Calculated properties

Calculations on a vacancy on the Zr sublattice in m-ZrO2 (charge -3, spin 1/2, about C1 symmetry, nucleus: Zr with 7 O at 2.07 to 2.25 Å, 3.2 Å from the atom with the most spin) with HSE06 hybrid DFT (remark: this charge is never the stable one; the isotropic part lacks core polarization) yield an axial hyperfine parameter b of ⁹¹Zr (defined by A∥ = a + 2b) of -0.07 MHz.